Simulation summary

According to DFT-r2SCAN, Sc3Rh3Ge2Si [P-62m, no. 189] has a resistivity–mean free path product along the worst axis of 92.0 ×10⁻¹⁶ Ω m².

At the DFT-r2SCAN level, Y2Cu7Al [P-4m2, no. 115] shows a resistivity–mean free path product along the worst axis of 19.7 ×10⁻¹⁶ Ω m².

According to DFT-r2SCAN, Y3MgIn [Cmcm, no. 63] has a resistivity–mean free path product along the worst axis of 41.7 ×10⁻¹⁶ Ω m² and a spin polarization of the current of 16 %.

At the DFT-r2SCAN level, Li3Cu2Ge2 [R-3m] shows a resistivity–mean free path product along the worst axis of 15.3 ×10⁻¹⁶ Ω m².

At the DFT-r2SCAN level, Mg2Pd5Pt5 [C2/m, no. 12] shows a resistivity–mean free path product along the worst axis of 18.8 ×10⁻¹⁶ Ω m².

According to DFT-r2SCAN, SrPd5Sb2 [Immm, no. 71] has a resistivity–mean free path product along the worst axis of 22.7 ×10⁻¹⁶ Ω m².

At the DFT-r2SCAN level, Ba2Au4Ge3Bi [P-4m2, no. 115] shows a resistivity–mean free path product along the worst axis of 36.8 ×10⁻¹⁶ Ω m².

At the DFT-r2SCAN level, Ta4Nb2Ga3C3 [C2/c] shows a resistivity–mean free path product along the worst axis of 35.4 ×10⁻¹⁶ Ω m².

At the DFT-r2SCAN level, La2NiRh2 [Cmce, no. 64] shows a resistivity–mean free path product along the worst axis of 33.2 ×10⁻¹⁶ Ω m².

According to DFT-r2SCAN, NdAgAs2 [P4/nmm] has a resistivity–mean free path product along the worst axis of 473 ×10⁻¹⁶ Ω m².

At the DFT-r2SCAN level, Na2ZnSi [Cmcm, no. 63] shows a resistivity–mean free path product along the worst axis of 592 ×10⁻¹⁶ Ω m².

At the DFT-r2SCAN level, CuZnP [P3m1, no. 156] shows a resistivity–mean free path product along the worst axis of 40.6 ×10⁻¹⁶ Ω m².

At the DFT-r2SCAN level, NdCo2Ge2 [I4/mmm] shows a resistivity–mean free path product along the worst axis of 19.4 ×10⁻¹⁶ Ω m².

At the DFT-r2SCAN level, BaNi2Sb2 [P21/m] shows a resistivity–mean free path product along the worst axis of 45.5 ×10⁻¹⁶ Ω m².

According to r2SCAN+rVV10, Ge2IrTe2Se2 [C2/m, no. 12] has a resistivity–mean free path product along the worst axis of 47.5 ×10⁻¹⁶ Ω m².

At the DFT-r2SCAN level, MgRh2Sn [P4/mmm, no. 123] shows a resistivity–mean free path product along the worst axis of 32.6 ×10⁻¹⁶ Ω m².

At the DFT-r2SCAN level, Sr2In3Ge [Pmm2, no. 25] shows a resistivity–mean free path product along the worst axis of 37.1 ×10⁻¹⁶ Ω m².

According to DFT-r2SCAN, CaPd5Sn3 [Cmcm] has a resistivity–mean free path product along the worst axis of 28.6 ×10⁻¹⁶ Ω m².

According to DFT-r2SCAN, Nb2W3Mo2 [C2/m, no. 12] has a resistivity–mean free path product along the worst axis of 10.2 ×10⁻¹⁶ Ω m².

According to DFT-r2SCAN, TaVCr [Imma] has a resistivity–mean free path product along the worst axis of 16.8 ×10⁻¹⁶ Ω m².

At the DFT-r2SCAN level, MgZr5Sn3 [P63/mcm] shows a resistivity–mean free path product along the worst axis of 50.2 ×10⁻¹⁶ Ω m² and a spin polarization of the current of 3 %.

According to DFT-r2SCAN, La2Pt15Au2 [R-3m, no. 166] has a resistivity–mean free path product along the worst axis of 18.0 ×10⁻¹⁶ Ω m².

At the DFT-r2SCAN level, LaZn9In2 [R-3m, no. 166] shows a resistivity–mean free path product along the worst axis of 24.6 ×10⁻¹⁶ Ω m².

At the DFT-r2SCAN level, ordered Sr0.25Ca0.75Sn3 [P4/mmm, no. 123] shows a resistivity–mean free path product along the worst axis of 22.4 ×10⁻¹⁶ Ω m².